{"compound": "wurtzite AlAs", "space_group": "P6_3mc", "system": "-3% biaxial strain in the (0001) plane", "method": "PBEsol", "min. optical phonon freq. at Γ (imag. as negative) [1/cm]": 63.27, "direction-averaged optical dielectric constant": 9.453, "n∞ (orientational average)": 3.075, "experiment": "unstrained AlAs (F-43m): electronic permittivity = 8.16 (300 K), refractive index = 3.18 (near the band-gap wavelength)"}
{"compound": "Al3GaIn2N6", "space_group": "P3m1", "method": "PET-OMat-S (machine-learned potential)", "min. optical phonon freq. at Γ (imag. as negative) [1/cm]": 59.73}
{"compound": "SnGaYMgN4", "space_group": "Pm", "method": "PET-OMat-S (machine-learned potential)", "min. optical phonon freq. at Γ (imag. as negative) [1/cm]": 100.3}
{"compound": "Zr4IrCu3", "space_group": "P4/mmm", "method": "RPBE", "min. optical phonon freq. at Γ (imag. as negative) [1/cm]": 20.80}
{"compound": "AuLi2AsTe4", "space_group": "P-42m", "method": "PBEsol", "min. optical phonon freq. at Γ (imag. as negative) [1/cm]": 22.48}
{"compound": "Co3MgO4", "space_group": "P3m1", "method": "PET-OMat-S (machine-learned potential)", "min. optical phonon freq. at Γ (imag. as negative) [1/cm]": 59.80}
{"compound": "wurtzite AlP", "space_group": "P63mc", "method": "PBEsol", "min. optical phonon freq. at Γ (imag. as negative) [1/cm]": 99.15, "direction-averaged optical dielectric constant": 8.420, "experiment": "AlP (F-43m): electronic permittivity = 7.54"}
{"compound": "alpha-Li3N", "system": "+1% biaxial strain in the (0001) plane", "method": "PBEsol", "min. optical phonon freq. at Γ (imag. as negative) [1/cm]": -64.68}
{"compound": "inverse perovskite PbCa3O", "system": "-1% uniaxial strain along [110]", "method": "PBEsol", "min. optical phonon freq. at Γ (imag. as negative) [1/cm]": 102.6}
{"compound": "MgSn2Zn3Se6", "space_group": "P31m", "method": "PET-OMat-S+D3(BJ) (machine-learned potential)", "min. optical phonon freq. at Γ (imag. as negative) [1/cm]": 12.26}
{"compound": "wurtzite InP", "method": "PET-OMAD-S (machine-learned potential)", "min. optical phonon freq. at Γ (imag. as negative) [1/cm]": 52.67}
{"compound": "TiMg2GeO6", "space_group": "R3", "method": "SevenNet-l3i5+D3(BJ) (machine-learned potential)", "min. optical phonon freq. at Γ (imag. as negative) [1/cm]": 187.0}
{"compound": "MoTiTa2C2", "space_group": "P3m1", "method": "PET-OMAD-S (machine-learned potential)", "min. optical phonon freq. at Γ (imag. as negative) [1/cm]": 51.25}
{"compound": "AlInN2", "space_group": "P3m1", "system": "at 1.5 GPa", "method": "PBEsol", "min. optical phonon freq. at Γ (imag. as negative) [1/cm]": 141.5}
{"compound": "GeF4", "space_group": "I4/mmm", "method": "PBE+D3(BJ)", "min. optical phonon freq. at Γ (imag. as negative) [1/cm]": 119.9, "direction-averaged optical dielectric constant": 2.311, "n∞ (orientational average)": 1.520, "birefringence (ne − no)": -0.035}
{"compound": "rutile-type ZrO2", "method": "r²SCAN", "min. optical phonon freq. at Γ (imag. as negative) [1/cm]": 117.4, "direction-averaged optical dielectric constant": 4.670, "n∞ (orientational average)": 2.161, "birefringence (ne − no)": 0.130, "experiment": "ZrO2 (baddeleyite, P21/c): size of the birefringence = 0.07 (greatest minus least index); ZrO2 (phase not stated): electronic permittivity = 4.8 (refractive index squared), refractive index = 2.13"}